First-principles data

| compound | case | method | remark | result |
|---|---|---|---|---|
| Mo(acac)3* -> Mo(acac)2* + acac* on Mo(110), CH$_3$ precoverage 4.6 per nm² | 1.75 nm² cell, acac: acetylacetonate | optB88-vdW//rev-vdW-DF2 | the same calculation in rev-vdW-DF2 missed its lab check on clean surfaces' barriers; any barrier to entering the layer is left out | apparent activation energy relative to the gas-phase reactant -2.03 eV |
| reaction RhCp(CO)2* → RhCp(CO)* + CO* on Rh(211) precovered with 11.2 H per nm² | 1.78 nm² surface supercell | optB88-vdW//rev-vdW-DF2 | the same calculation in rev-vdW-DF2 missed its lab check on clean surfaces' barriers | apparent activation energy relative to the gas-phase reactant -3.16 eV; ΔΔE_TS (covered − clean, each vs. gas phase) 1.32 eV |
| decomposition of surface-bound RuOF₄ to surface-bound RuF₄ and O on Ru(0001) with 11.8 coadsorbed F atoms per nm² | surface cell area 1.02 nm² | RPBE//rev-vdW-DF2 | - | apparent activation energy relative to the gas-phase reactant 3.61 eV |
| reaction IrCp(CO)2* → Ir(cyclo[CCHCHCHCH])(CO)2* + H* on Ir(211) precovered with 7.7 CO per nm² | 1.82 nm² surface supercell | optB88-vdW//rev-vdW-DF2 | the same calculation in rev-vdW-DF2 missed its lab check on clean surfaces' barriers | apparent activation energy relative to the gas-phase reactant -1.94 eV; ΔΔE_TS (covered − clean, each vs. gas phase) 2.09 eV |
| the reaction AlH3(N(CH3)3)* → AlH3* + N(CH3)3* on Al/Ir-terminated IrAl(110) precovered with 2.9 CH2CHCH2 per nm² | 1.02 nm² cell | r2SCAN+rVV10//rev-vdW-DF2 | the same calculation in rev-vdW-DF2 missed its lab check on clean surfaces' barriers; the barrier may be far too high, as the path may not begin at the reactant's lowest pose; only an estimate, as no saddle converged | apparent activation energy relative to the gas-phase reactant -2.73 eV; ΔΔE_TS (covered − clean, each vs. gas phase) 0.50 eV |
| SiH$_2$I$_2$* dissociation into SiH$_2$I* and I* on the Si-terminated (112) surface of tetragonal MoSi$_2$ with 6.5 preadsorbed Br atoms per nm² | 1.24 nm² surface supercell | r2SCAN+rVV10//rev-vdW-DF2 | the same calculation in rev-vdW-DF2 missed its lab check on clean surfaces' barriers; the layer has a lower arrangement that the search missed; the barrier may be too high, as the path starts above the reactants' lowest state; the surface itself rearranges; the layer rearranges into a higher form than its reference, and a lower one may exist | apparent activation energy relative to the gas-phase reactant 1.91 eV |
| elementary step Si$_2$H$_6$* → SiH$_3$SiH$_2$* + H* on RuSi(110) (CsCl structure, Ru/Si termination) precovered with 13.4 O nm⁻² | 0.97 nm² surface supercell | optB88-vdW//rev-vdW-DF2 | the same calculation in rev-vdW-DF2 missed its lab check on clean surfaces' barriers; the layer has a lower arrangement that the search missed; the saddle has no imaginary mode on a rigid slab; the surface itself rearranges; may include a further rebuilding of the surface; any barrier to entering the layer is left out; DFT didn't follow the whole path | apparent activation energy relative to the gas-phase reactant -0.29 eV |
| reaction Si2H6* → 2 SiH3* on Si-terminated IrSi(011) (axes b < a < c) precovered with 5.1 F per nm² | 1.57 nm² surface supercell | rev-vdW-DF2 | this method missed its lab check on clean surfaces' barriers; any barrier to entering the layer is left out; only an estimate, as no saddle converged; further bonds break past the saddle | apparent activation energy relative to the gas-phase reactant -0.15 eV |
| splitting of surface-bound NbF$_5$ into adsorbed NbF$_4$ and one fluorine adatom on the silicon-terminated (10$\bar{1}$2) face of NbSi$_2$ precovered with 16.9 niobium atoms per square nanometer | 1.53 nm² surface supercell | RPBE//rev-vdW-DF2 | the surface itself rearranges; the layer rearranges into a lower form than its reference; the layer is metastable; only an estimate, as no saddle converged | apparent activation energy relative to the gas-phase reactant -3.40 eV; ΔΔE_TS (covered − clean, each vs. gas phase) -4.03 eV |
| the reaction AlI3* → AlI2* + I* on Al-terminated γ-TiAl(110) precovered with 4.4 N(CH3)2 per nm² | 1.37 nm² cell | r2SCAN+rVV10//rev-vdW-DF2 | the same calculation in rev-vdW-DF2 missed its lab check on clean surfaces' barriers; the saddle has no imaginary mode on a rigid slab; the layer rearranges into a higher form than its reference, and a lower one may exist; any barrier to entering the layer is left out; the slab's lower magnetic state isn't used | apparent activation energy relative to the gas-phase reactant 0.12 eV |
| the reaction SiH3N(CH3)2* → SiH2N(CH3)2* + H* on Co/Si-terminated CoSi(100) precovered with 8.5 Cl per nm² | 1.17 nm² cell | r2SCAN+rVV10//rev-vdW-DF2 | the same calculation in rev-vdW-DF2 missed its lab check on clean surfaces' barriers; the surface itself rearranges; the energy of spin polarization is rev-vdW-DF2's; the layer rearranges into a higher form than its reference, and a lower one may exist; any barrier to entering the layer is left out; the slab's lower magnetic state isn't used | apparent activation energy relative to the gas-phase reactant 0.21 eV |
| SiH(CH$_3$)$_3$* → Si(CH$_3$)$_3$* + H* on Ni(111) | - | RPBE//rev-vdW-DF2 | the path may rise further; it probably has a faster way to split; only an estimate, as no saddle converged | apparent activation energy relative to the gas-phase reactant 0.71 eV |